Simulation summary

compound  space group  theory  calculated band gap with spin-orbit coupling [eV]
LiCmSiO4  P21/c, monoclinic  r2SCAN  3.65